Calculated properties

learned potential, on a structure that it relaxed and DFT didn't predicts that a (010)-oriented surface of orthorhombic Mg₂Rh₂Hg in Cmcm, no. 63 has an adsorption energy of CO by a learned potential, on a structure that it relaxed and DFT didn't of -0.09 eV.

learned potential, on a structure that it relaxed and DFT didn't predicts that a (111)-oriented surface of cubic LiRhAl₂ in Fm3̄m, no. 225 has an adsorption energy of CO by a learned potential, on a structure that it relaxed and DFT didn't of -0.83 eV.

learned potential, on a structure that it relaxed and DFT didn't gives the (301) surface of WP3 in Pnma (slab: large) an adsorption energy of CO by a learned potential, on a structure that it relaxed and DFT didn't of -1.68 eV.